Within HSE06, V2IrCu intermetallic in P4/mmm, #123 is found to have a density of states within about 0.2 eV of the Fermi level of 0.830 states/eV per atom and a mean Fermi velocity of 4.065 10⁵ m/s. Within PBEsol, NiGaO3 in P63/mmc (-0.5% biaxial strain in the (11-20) plane) is found to have a strain normal to the (11-20) plane of 0.572 %. Ba2BeN2 in I4/mmm (+1.5% uniaxial strain along [100]) was studied in revTPSS, where its theoretical smallest direct gap equals 0.832 eV. Measurements on unstrained MnNi3 (Pm-3m) find an ordered moment of 3.2 μB (for Mn, ordered alloy). Within HSE06, L12 MnNi3 (+2% [001] uniaxial strain) is found to have a density of states within about 0.2 eV of the Fermi level of 0.318 states/eV per atom, a spin polarisation near the Fermi level of -23.76 %, a largest spin moment on one atom of 3.952 μB, an energy relative to the unstrained cell of 1.184 meV/atom and a uniaxial stress, positive in tension of 2.063 GPa. YScCSe in P-6m2, #187 was studied in HISS, where its shear modulus (Hill average) equals 80.66 GPa, its Young's modulus (Hill average) equals 197.2 GPa, its elastic constant C11 equals 221.2 GPa, its elastic constant C12 equals 73.86 GPa, its elastic constant C13 equals 55.98 GPa and its elastic constant C33 equals 250.4 GPa. Lu2BiSbO6 in R3, #146 ((0001) in-plane biaxial strain of +1%) was studied in r²SCAN (remark: doubtful), where its volume equals 17 Å³/atom. Hf4PbGe (hafnium lead germanide) in I422, #97 was studied in r2SCAN+SOC, where its volume equals 21 Å³/atom. hexagonal-diamond Ge (under +1.5% shear between [0001] and [11-20]) was studied in MACE-MPA-0+D3(BJ) (machine-learned potential), where its lowest optical phonon at the zone centre (negative if imaginary) equals 73.44 cm⁻¹.